Computed values

1. an interstitial O2 molecule in amorphous In2O3, at a site beside a void where it rests at charge 0 as a triplet O2 molecule, with O bonded to In at 2.50 Å, and O bonded to no metal, Fermi level at the conduction band minimum, against O2 gas: hybrid DFT (HSE06) (remark: a learned potential made the glass; not checked against measurements, and a related check on crystals missed; without dispersion; one site in one model) formation energy (charge 0) 1.33 eV, formation energy (charge -1) 0.26 eV
2. gaseous RhCp(C2Me2)(CO), name: (2-butyne)(carbonyl)(cyclopentadienyl)rhodium: ωB97M-V//ωB97X-D3(BJ) change in the cation's energy on relaxing from the neutral's geometry -0.59 eV
3. the reaction BHOC(CF3)(CHC(CF3)(O))* → BOC(CF3)(CHC(CF3)(O))* + H* on Rh(211): rev-vdW-DF2 B-H distance in the transition state (breaking bond) 1.79 Å, magnitude of the transition state's imaginary frequency (rigid slab) 373 cm-1, net Bader charge on the adsorbate in the transition state -0.74 e, zero-point correction to the forward barrier -0.02 eV
4. amorphous sp²-BN, reaction B-N + NH3 → B-NH2 + H-N of one molecule with one B-N bond, 3 typical bonds, averaged: r2SCAN+rVV10 (remark: this method missed its lab check on reaction energies; the glass is a bond-switching model; at some sites the attacked bond doesn't fully break) reaction energy (from the free gas and the empty glass, negative if favourable) 0.00 eV
5. reaction Co(CH3CH(CH2)CH3)Cl* + H* → CoCl* + CH3CH(CH3)CH3* on Al/Co-terminated CoAl(110): harmonic transition-state theory on RPBE//rev-vdW-DF2 (remark: the program warned about an electronic state) log10 of the forward rate constant in s⁻¹ (200 °C, per site at unit coverages) 9.0, log10 of the forward rate constant in s⁻¹ (300 °C, per site at unit coverages) 9.9, log10 of the forward rate constant in s⁻¹ (400 °C, per site at unit coverages) 10.6, log10 of the backward rate constant in s⁻¹ (300 °C, per site at unit coverages) 1.4
6. gas-phase release of a singly charged fluorine cation from IrF3(OH)⁺ to form IrF2(OH): ωB97M-V//ωB97X-D3(BJ) (remark: not checked against measurements; a ground state's spin is unsure) dissociation energy at 0 K 9.85 eV
7. β-Si3N4(0001) termination carrying 6.0 NH2 + 6.0 NH per nm², Cl atom (in Cl3Si; bonded to Si; one of 3 alike) of the adsorbed product of the step N-H* + SiCl4 → N-SiCl3* + HCl, adsorbed at a surface density of 0.67 × 10¹⁴ per cm²: HSE06 ΔSCF on r2SCAN+rVV10 geometries (remark: its lab check passed, but had no case like this; the product may have lower forms) core-level Cl 2p3/2 binding energy (from the vacuum level of the adsorbate-free surface, calibrated to one measured line) 204.57 eV
8. glassy Ga2O3, O atom (bonded to 3 Ga; 3.10 Å from the defect) at interstitial H (charge -1; as H on metal; nearest metals Ga at 1.7 Å, Ga at 1.8 Å, Ga at 2.6 Å, Ga at 3.2 Å and Ga at 3.4 Å): DFT (r2SCAN) (remark: such values missed their lab check; a learned potential made the glass; usually not the lowest form at this charge) quadrupole coupling C_Q of ¹⁷O 4.67 MHz, field-gradient asymmetry η 0.39
9. SiO2 film on the Si(001) substrate in model 2, regular Si-Si bond with added H (charge -1; 1.6 Å into the Si from the interface; nearest its centre are Si at 1.0 Å, H at 1.2 Å and Si at 1.6 Å) in a stack: PBEsol on HSE06 geometries (remark: atoms' shifts narrowly missed their lab check; one small model of the interface) initial-state Si 2p binding-energy shift caused by the defect (one atom 4.0 Å from the defect's centre) -0.65 eV, initial-state Si 2p binding-energy shift caused by the defect (one atom 4.1 Å from the defect's centre) -0.29 eV, initial-state O 1s binding-energy shift caused by the defect (one atom 4.2 Å from the defect's centre) -0.34 eV, initial-state Si 2p binding-energy shift caused by the defect (one atom 4.4 Å from the defect's centre) -0.33 eV, initial-state Si 2p binding-energy shift caused by the defect (one atom 4.6 Å from the defect's centre) -0.33 eV, initial-state Si 2p binding-energy shift caused by the defect (one atom 4.9 Å from the defect's centre) -0.34 eV
10. amorphous indium zinc oxide with an atomic In:Zn ratio of 1:3, Zn atom (bonded to 3 O at 1.87 to 1.91 Å), quenched, defect-free, sample ID 3: DFT (r2SCAN) (remark: such values missed their lab check; a learned potential made the glass) quadrupole coupling C_Q of ⁶⁷Zn 51.0 MHz, field-gradient asymmetry η 0.20
11. In-Ga-Zn oxide (amorphous, 3:1:2 metal atomic ratio), O atom (bonded to 3 In and 1 Zn; 2.99 Å from the defect) at interstitial H (charge -1; as H on metal; nearest metals Zn at 1.7 Å, In at 1.9 Å, Ga at 2.4 Å, Zn at 3.2 Å and In at 3.3 Å): DFT (r2SCAN) (remark: not checked against measurements; a learned potential made the glass; usually not the lowest form at this charge; without the cell's charged background, about 0.2 eV higher per unit of positive charge; with the core hole its sign may differ) initial-state O 1s binding-energy shift (relative to its element's mean in the defect-free film) 0.00 eV, initial-state O 1s binding-energy shift (relative to the same atom without the defect) -0.03 eV
12. antipolar orthorhombic (Pbca) ZrO2 with Ce on 12.5% of the cation sites, with the dopants filling adjacent cation planes in turn, normal to the polar phase's a axis, unstrained Zr28Ce4O64 supercell: DFT (PBEsol) (remark: not checked against measurements) energy relative to the polar Pca21 phase -6.0 meV per formula unit
13. perovskite polymorph of SrZrO3, biaxially strained (001) film, ε = +1%, Pnma structure: DFT (PBEsol) (remark: not checked against measurements) strain energy relative to the stress-free cell 12.7 meV per formula unit, mean in-plane stress (positive if tensile) 2.9 GPa
14. a free-standing (100) film of 6 cation layers cut from polar orthorhombic (Pca21) ZrO2, polar axis c, 1×2 cell, bare, doped with 1 Ti for Zr per 51 Å² cell, dopants in the second cation layer: LDA on r2SCAN+rVV10 geometries (remark: not checked against measurements; the doped film is only metastable) solution energy (taking up rutile TiO2 and giving off monoclinic ZrO2) 0.107 eV per Ti, change on doping in the vacuum-level step (face near the dopants minus far face) -0.02 eV
15. NiAl [Pm-3m], free-standing 0.47 nm diameter [110] nanowire, 6 atoms per repeat, as Al3Ni3: DFT (r2SCAN) (remark: magnetic here, unlike the bulk, perhaps spuriously; functionals differ widely on its moments; its moments gain little, and may vanish with more k-points) largest atomic magnetic moment 0.19 μB, lowest atomic magnetic moment (negative if opposed to the largest) 0.00 μB, net sum of the atomic magnetic moments (per 6-atom cell) 0.39 μB
16. tetragonal tungsten silicide (WSi2) [I4/mmm, no. 139], substitutional lithium on the tungsten site (Li_W): RPBE on r2SCAN geometries (remark: not checked against measurements; may not be converged with the cell's size) solution energy (against bulk Li and bulk W) 2.00 eV